{"formula": "Cs2PtC2", "sg": "P-3m1", "case": "nitrogen substitutional on carbon, in the growth that favours it most", "xc": "r²SCAN with HSE06 band edges", "remark": "further charges may be stable", "formation energy with Fermi level at valence band top (charge +1) [eV]": -1.11}
{"formula": "Be(H2PO2)2", "sg": "P41212", "case": "native hydrogen interstitial", "xc": "r²SCAN+rVV10 with HSE06 band edges", "unpaired electrons (charge +1)": 0.00, "unpaired electrons (charge 0)": 1, "unpaired electrons (charge -1)": 0.00}
{"formula": "FeGa (02-21)", "sg": "R-3m", "case": "top layer Ga, then 2 Ga and, on the other side, top layer 2 Ga, then 2 Fe and Fe", "xc": "DFT-r2SCAN", "mean surface energy [J/m²]": 1.60, "mean tensile surface stress averaged over directions [N/m]": 1.1}
{"formula": "Ca3MnN3", "sg": "Cmcm", "case": "(111) surface, ending in Ca over Ca and N, from the bulk band edges", "xc": "DFT-HSE06", "electron affinity [eV]": 2.17}
{"formula": "BaMg2O3 (101)", "sg": "Immm", "case": "top layer a half layer of Ba, then O", "xc": "DFT-r2SCAN", "surface energy [J/m2]": 1.17}
{"formula": "TiCoAs", "sg": "Pnma", "case": "neutral Ti vacancy, Ti-rich", "xc": "DFT-r2SCAN", "formation energy [eV]": 2.50}
{"formula": "Pd4Si (010)", "sg": "Cmmm", "case": "top layer 2 Pd, then Si", "xc": "DFT-r2SCAN", "outer atoms move out from slab middle (Pd) [Å]": -0.12}
{"formula": "PrNi4Cd (100)", "sg": "F-43m", "case": "top layer a half layer of Cd, then 2 Ni", "xc": "DFT-r2SCAN", "surface energy [J/m2]": 1.61}
{"formula": "K3BAs2", "sg": "C2/c", "case": "native arsenic interstitial", "xc": "r²SCAN+rVV10 with HSE06 band edges", "remark": "further charges may be stable", "zero phonon line (electron capture at charge 0) [eV]": 0.68, "relaxation energy (electron capture at charge 0) [eV]": 0.37, "mean phonon energy (electron capture at charge 0) [meV]": 32, "lower bound on the Huang Rhys factor (electron capture at charge 0)": 11.3, "classical barrier to nonradiative capture (electron capture at charge 0) [eV]": 0.06}
{"formula": "Mg3HgS4", "sg": "P-43m", "case": "antisite mercury on the magnesium sublattice", "xc": "DFT-HSE06", "transition level above valence band (+2/0) [eV]": 0.47, "transition level below conduction band (+2/0) [eV]": 2.50}
{"formula": "SbOF3", "sg": "P-1", "case": "interstitial H", "xc": "DFT-HSE06", "transition level above valence band (+1/-1) [eV]": 3.65, "transition level below conduction band (+1/-1) [eV]": 1.25}
{"formula": "Fe10O11 (001)", "sg": "P-1", "case": "top layer O, then Fe, O, Fe, O, Fe and O, from the bulk band edges", "xc": "r²SCAN+U", "ionization energy [eV]": 4.41}